First-principles data

* amorphous SiO2 with 4.1 OH per nm², carrying the product of O-H* + Ru(C6H6)(chd) → O-Ru(C6H6)(chd·H)*, reaction Ru(C6H6)(chd·H)* + H2 → RuH(C6H6)(chd·H)* + H* (with that H on an atom that held the fragment, and then RuC12H16 leaves to the gas), 1.45 nm² surface unit cell, gas-phase pressure of 10 Pa: transition-state theory on r2SCAN+rVV10 (remark: not checked against measurements; a lower path may exist; one patch of a glass that a learned potential made; the precursor's own reaction is doubtful; the reference surface relaxed to a lower form; the slab has a lower form; with estimated vibrations) Arrhenius E$_{a}$ of the reaction from the adsorbed state at 250 °C 0.77 eV, log10(A / s⁻¹) for the reaction from the adsorbed state at 250 °C 12.0, lg(k/s⁻¹) for the reaction starting from the adsorbed state, 250 °C 4.6, log10 of the reverse rate constant in s⁻¹ at 250 °C 5.8, log10 γ (γ = reaction probability per collision) at 250 °C -8.9
* the gas-phase reaction VF3 → VF2 + F: a collision-limit estimate on ωB97M-V//PBE0-D3(BJ) (remark: not checked against measurements) log₁₀ of the upper-bound high-pressure-limit rate coefficient in s⁻¹ at 200 °C -38.8, log₁₀ of the upper-bound high-pressure-limit rate coefficient in s⁻¹ at 300 °C -29.2, log₁₀ of the upper-bound high-pressure-limit rate coefficient in s⁻¹ at 400 °C -22.5
* amorphous-phase InGaZnO$_{4}$, O atom (bonded to 2 Ga and 1 Zn; 2.89 Å from the defect) at an O vacancy holding two H (charge 0; as two H on metals; the missing O was bonded to 1 Ga and 2 Zn; nearest metals Zn at 1.5 Å, Zn at 2.7 Å, Zn at 2.8 Å, Zn at 3.5 Å and Ga at 3.5 Å): r2SCAN (remark: not checked against measurements; a learned potential made the glass; the structure isn't a minimum in HSE06; includes a lasting rearrangement of the glass; with the core hole its sign may differ) initial-state contribution to the O 1s binding energy shift from the average over O atoms in the defect-free film -0.25 eV, initial-state contribution to the O 1s binding energy shift, referenced to the same atom with no defect present -0.62 eV
* atomic O on the Si-terminated Mo3Si(110) surface, 1.5 O atoms/nm², most stable site: rev-vdW-DF2 O vib. freq. (fixed host, min. of 3 modes) 248 cm-1, O vibrational frequency (second highest of three modes, frozen lattice) 361 cm-1, highest of the three vibrational frequencies of O (host atoms fixed) 591 cm-1
* isolated system of one neutral helium atom and one neutral antimony atom, CM-frame energies, classical scattering off the repulsive wall of the lowest electronic state found: scalar-relativistic PBE0 (remark: not checked against measurements) σ$_{m}$ at 100 eV 1.82 Å², σ$_{m}$ at 300 eV 0.899 Å², σ$_{m}$ at 1000 eV 0.363 Å², σ$_{m}$ at 3000 eV 0.135 Å²
* otherwise H-covered Si(001)-2×1, band of the rock of GeH3 bonded to Si (mixed with the motion of the slab's own bonds; 4 modes per cell) at the reacting site after the step Ge2H6(g) → GeH3* + GeH3* (at the two atoms of one dimer (bare Si and bare Si)), 2.4 nm² cell: r2SCAN+rVV10 (remark: the product may have lower forms) lowest harmonic frequency in the band 461 cm-1, harmonic wavenumber of the highest mode in the band 483 cm-1
* reaction Ni(acac)* + H* → Ni* + Hacac* on Ni/Si-terminated NiSi(111), Hacac: acetylacetone (enol), acac: acetylacetonate: optB88-vdW//rev-vdW-DF2 (remark: the same calculation in rev-vdW-DF2 missed its lab check; the barrier may be far too high, as the path may not begin at the reactant's lowest pose) reaction barrier referenced to the separately adsorbed reactants 1.60 eV
* gaseous Mo(tBu)F5, name: (tert-butyl)pentafluoromolybdenum: ωB97M-V//ωB97X-D3(BJ) adiabatic minus vertical energy of the cation (relaxed cation is a loose complex of fragments) -3.02 eV, anion relaxation energy (E$_{relaxed}$ − E$_{neutral}$ geometry) -0.49 eV
* amorphous Ga-Zn oxide (Ga:Zn = 1:1), O atom (bonded to 2 Ga and 1 Zn; 2.73 Å from the defect) (the higher in coupling of 2 such) at an O vacancy holding two H (charge 0; as two H on metals; the missing O was bonded to 2 Ga and 2 Zn; nearest metals Ga at 1.9 Å, Zn at 2.3 Å, Zn at 2.7 Å, Zn at 3.0 Å and Ga at 3.0 Å): r2SCAN (remark: such values missed their lab check; a learned potential made the glass) ¹⁷O quadrupole coupling C_Q (eQV_zz/h) 6.22 MHz, electric-field-gradient (EFG) asymmetry η 0.53
* corundum (aluminium oxide), H$_{\mathrm{i}}$-C$_{\mathrm{O}}$ complex, charge state -1: r2SCAN (remark: such values missed their lab check) O 1s binding energy shift relative to defect-free bulk in the initial-state approximation (single atom 2.9 Å from the defect centre) -0.68 eV, O 1s binding energy shift relative to defect-free bulk in the initial-state approximation (single atom 3.0 Å from the defect centre) -0.74 eV
* reaction InH$_{3}$(PH$_{3}$)(g) + e⁻ → InH$_{2}$(PH$_{3}$)⁺(g) + H⁻(g) + e⁻: B2GP-PLYP-D3(BJ)//ωB97X-D3(BJ) (remark: not checked against measurements) thermodynamic threshold energy at 0 K 8.28 eV
* perovskite SrTiO$_{3}$ with 1 Ti replaced by Zr in a supercell of 4 formula units, epitaxial (110) film, -2% in-plane biaxial strain, P1 symmetry: r2SCAN+rVV10 (remark: not checked against measurements; for one orientation of the dopants) E(strained) − E(stress-free) 64.1 meV per formula unit, average in-plane normal stress (positive in tension) -7.2 GPa
* δ′-niobium mononitride: rev-vdW-DF2 (remark: not checked against measurements) formation energy per atom -1.29 eV/atom [measured: NbN (phase not stated): formation enthalpy = -59 kcal/mol (298 K)]
* As-vacancy defect near the Al$_{2}$O$_{3}$–In$_{0.5}$Ga$_{0.5}$As(001) (cation-terminated) interface, in In$_{0.5}$Ga$_{0.5}$As, 4.8 Å from Al$_{2}$O$_{3}$/In$_{0.5}$Ga$_{0.5}$As interface 2, lower cation-terminated In$_{0.5}$Ga$_{0.5}$As(001) face, site coordinated by 2 Ga and 2 In: r2SCAN (remark: one site in one model; shallow levels aren't counted) charge state stable throughout the band gap of In$_{0.5}$Ga$_{0.5}$As 1 e
* wurtzite-structure GaN with 50% of its cation sites occupied by Sc, zero stress, one Ga$_{24}$Sc$_{24}$N$_{48}$ SQS supercell, coherent switching path through the planar layered-hexagonal structure: LDA P$_{s}$ along c (ΔP/2) 99.6 μC cm⁻²
* initially bare anatase TiO$_{2}$(101) surface at an adsorbed HF coverage of 7.8 nm⁻², reaction HF(g) → HF(surface, split or whole), cell area 1.16 nm²: rev-vdW-DF2//r2SCAN+rVV10 (remark: not checked against measurements; a rebuilt layer, which a real surface needn't reach) mean energy of reaction for building up this coverage from zero -1.10 eV, average reaction energy from 5.2 per nm² to this coverage -0.93 eV
* Zn segregant at the N-terminated Cu(111)/TiN(111) coincidence interface, substituting on the most compressed Cu site, one solute atom per 0.66 nm², matched at 4:3 surface cells, rotated by 30°, TiN strained by -2.4% and -2.4%: r2SCAN (remark: not checked against measurements; an idealized interface, with no sites tried inside the TiN) segregation energy relative to a substitutional site in bulk Cu (negative = favorable segregation) 0.07 eV
* gas-phase reaction TiCp2(OEt)2 → TiCp2(OEt) + OEt: ωB97M-V//PBE0-D3(BJ) (remark: not checked against measurements; unsure, as CCSD(T) disagrees) bond dissociation enthalpy (BDE) at 298 K 260.7 kJ/mol, Gibbs free energy of reaction at 298 K and 1 bar 196 kJ/mol, Gibbs free energy of reaction at 500 K and 1 bar 152 kJ/mol, Gibbs free energy of reaction at 700 K and 1 bar 108 kJ/mol
* reaction step from Al(CH₃)₂* and RhCl₃* to Al(CH₃)₂Cl* and RhCl₂* on the Rh(111) facet: rev-vdW-DF2 (remark: this method missed its lab check; close to its periodic image, so may depend on the cell's size; only an estimate, as no saddle converged) reaction barrier referenced to the separately adsorbed reactants 0.03 eV
* interstitial B at the metastable form of the coincidence interface of IrAl(110) with O-terminated α-quartz SiO2(0001), area per solute 1.27 nm², supercell with 10:6 surface cells, rotation angle 0°, in-plane strains in SiO$_{2}$ of 1.4% and -0.6%: r2SCAN (remark: not checked against measurements; an idealized interface, with no sites tried inside the SiO2; the partner has distorted; the clean interface may be only metastable; the host has moments that may be an artifact; the conductor would break within itself first; the fracture surfaces are metastable; the bare oxygen-rich face may have a lower form) bulk-to-free-surface segregation energy of an interstitial solute, bulk IrAl to IrAl fracture surface (negative ⇒ segregation favoured) -5.51 eV
* baddeleyite-type hafnium dioxide, Pd$_{\mathrm{Hf}}$, charge state 0: r2SCAN (remark: such values missed their lab check) O 1s XPS BE shift vs. pristine bulk in the initial-state approximation (single atom 2.0 Å from the defect centre, 4th highest in value of 4 environments at this distance) 0.46 eV, initial-state O 1s core-level shift (CLS, binding-energy scale) from the perfect lattice for one atom in the shell 2.0 Å from the defect center, ranked 3rd of the shell's 4 site classes by decreasing value 0.63 eV, initial-state ΔE$_{B}$(O 1s) w.r.t. perfect crystal (one atom at r = 2.0 Å from defect center, 2nd highest value of 4 site types at this r) 0.75 eV, oxygen 1s initial-state core-level shift (CLS) in binding energy with respect to the pristine crystal, for the one atom with the highest value among 4 inequivalent types 2.0 Å from the center of the defect 1.05 eV, O 1s binding energy shift relative to defect-free bulk in the initial-state approximation (single atom 2.1 Å from the defect centre) 0.35 eV, O 1s binding energy shift relative to defect-free bulk in the initial-state approximation (single atom 2.2 Å from the defect centre) 0.18 eV
* AlF2 adsorbed on Al-terminated Al3Ta(110): rev-vdW-DF2 d$_{min}$(Al–Ta), adsorbate Al to surface Ta 2.63 Å, shortest Al_ads–Al_surf distance 2.77 Å, d$_{min}$(F–Al), adsorbate F to surface Al 1.93 Å, longest Al-F bond length in the adsorbate 1.82 Å
* reaction Ir(C2H4)2Cp(g) + 125/12 O2(g) → Ir(s) + 9 CO2(g) + 11/3 H2(g) + 17/6 H2O(g): r2SCAN+rVV10//rev-vdW-DF2 (remark: this method missed its lab check, putting depositions too far uphill) electronic reaction energy ΔE$_{r}$ -42.77 eV, Gibbs free energy change at 200 °C for gaseous reactants and products each at 1 bar -45.23 eV, Gibbs free energy change at 300 °C for gaseous reactants and products each at 1 bar -45.68 eV, Gibbs free energy change at 400 °C for gaseous reactants and products each at 1 bar -46.14 eV
* reaction HMe-amd* → Me-amd* + H* on Al/Rh-terminated RhAl(110), HMe-amd: N,N'-dimethylacetamidine, Me-amd: N,N'-dimethylacetamidinate: rev-vdW-DF2 (remark: not checked against measurements) reaction energy for separately adsorbed reactants and products -0.49 eV